Cu2Se3Si (No. 9) by HSE06 → calculated band gap 1.45 eV
RuIr4 (I4/m) by r2SCAN → calculated band gap 0.00 eV
CaO7Ti2Zr (No. 2) by DD-r2SCANH with spin-orbit coupling → calculated band gap 5.17 eV
Cs2S4TiZn (No. 70) by HSEsol → calculated band gap 3.51 eV